Formula; Space group; System; Functional; Result
MgB2GeO6; R-3, rhombohedral; +4.5% isotropic strain within the (11-20) plane; GGA-PBEsol; static k value 10.7
NaTbO2; I41/amd; -; HISS; calculated energy band gap 5.90 eV
ZnAg2GeSe2Te2; C2, monoclinic; -; SevenNet-0 (machine-learned potential); cell volume per atom 28.6 Å³/atom
Zr2CN4; P-3m1, trigonal; -; PBE0; calculated direct band gap 4.119 eV